H₂O* + F* → HF* + OH* on Mo(321) (10.8 F/nm² precoverage), A = 1.11 nm² | r2SCAN+rVV10//rev-vdW-DF2 (remark: the same calculation in rev-vdW-DF2 missed its lab check on clean surfaces' barriers) | activation barrier from reactants adsorbed at infinite separation: 0.39 eV | reverse activation energy relative to the separately adsorbed products: 0.40 eV
β-gallium oxide (No. 12), lithium-sulfur pair (Li_Ga–S_O), spin-1/2 complex with net charge -1 and nearly Cs symmetry, on the gallium and oxygen sites with 4 O and 3 Ga neighbors at mean distances of 1.84 and 1.91 Å respectively | HSE06 (remark: this charge is never the stable one) | total gallium spin population: 0.00 electrons | total lithium spin population: 0.01 electrons | total oxygen spin population: 0.25 electrons | total sulfur spin population: 0.75 electrons